DFT results

Q: What does r2SCAN+U+rVV10 give for MnV5Cl12 (space group P-3m1)?
A: The modulus of rigidity is 16 GPa and the elastic modulus is 40 GPa.

Task: estimate the r²SCAN result for Mo2Ti2CN3 (space group #194).
Answer: modulus of rigidity 211 GPa and elastic modulus 521 GPa

Q: What does r²SCAN give for perovskite lanthanum scandate?
A: The modulus of rigidity is 86 GPa and the elastic modulus is 221 GPa.

Task: estimate the r²SCAN result for PdBe2 (space group P63/mmc).
Answer: modulus of rigidity 72 GPa and elastic modulus 189 GPa

Q: What does r2SCAN+rVV10 give for Ge4Te3S (space group C2/m)?
A: The modulus of rigidity is 19 GPa and the elastic modulus is 47 GPa.

Q: What does r2SCAN+rVV10 give for BaTeF6 (space group #19)?
A: The modulus of rigidity is 24 GPa and the elastic modulus is 62 GPa.

Task: estimate the r2SCAN+rVV10 result for Ge4S5 (space group #87).
Answer: modulus of rigidity 34 GPa and elastic modulus 86 GPa

Q: What does r2SCAN+U give for Mn5MgO7F (space group #160)?
A: The modulus of rigidity is 51 GPa and the elastic modulus is 136 GPa.

Q: What does r2SCAN+rVV10 give for InNb4Zr2 (space group #65)?
A: The modulus of rigidity is 19 GPa and the elastic modulus is 53 GPa.

Task: estimate the r²SCAN result for Ge24Se5 (space group Imm2).
Answer: modulus of rigidity 21 GPa and elastic modulus 54 GPa

Task: estimate the r²SCAN result for NbTiBiSrO6 (space group #216).
Answer: modulus of rigidity 51 GPa and elastic modulus 141 GPa

Task: estimate the r²SCAN result for NiSi3P4 (space group #121).
Answer: modulus of rigidity 71 GPa and elastic modulus 176 GPa

Task: estimate the r2SCAN+rVV10 result for Si3As4O12 (space group #5).
Answer: modulus of rigidity 21.8 GPa and elastic modulus 52.5 GPa

Q: What does r²SCAN give for ReKN2 (space group #194)?
A: The modulus of rigidity is 114 GPa and the elastic modulus is 284 GPa.

Q: What does r²SCAN give for GeNbOBr5 (space group #8)?
A: The modulus of rigidity is 5 GPa and the elastic modulus is 13 GPa.

Task: estimate the GGA-PBEsol result for PdMg5Yb (space group #63).
Answer: modulus of rigidity 24 GPa and elastic modulus 62 GPa

Q: What does r²SCAN give for SnTiO4 (space group #61)?
A: The modulus of rigidity is 90 GPa and the elastic modulus is 235 GPa.

Q: What does GGA-PBEsol give for MoTiHfC3 (space group #166)?
A: The modulus of rigidity is 182 GPa and the elastic modulus is 451 GPa.

Q: What does r²SCAN give for PbPdZr (space group #216)?
A: The modulus of rigidity is 39 GPa and the elastic modulus is 106 GPa.

Task: estimate the r²SCAN result for Zr2YN3 (space group #139).
Answer: modulus of rigidity 159 GPa and elastic modulus 386 GPa

Task: estimate the r²SCAN result for CdCaCs2F6 (space group #225).
Answer: modulus of rigidity 29 GPa and elastic modulus 75 GPa

Q: What does r²SCAN give for Ni8LaBa2CsP8 (space group #129)?
A: The modulus of rigidity is 38 GPa and the elastic modulus is 98 GPa.

Q: What does r2SCAN+U give for MgGeWO6 (space group #102)?
A: The modulus of rigidity is 109 GPa and the elastic modulus is 278 GPa.

Task: estimate the r2SCAN+U result for SnFeO3F (space group #38).
Answer: modulus of rigidity 74 GPa and elastic modulus 197 GPa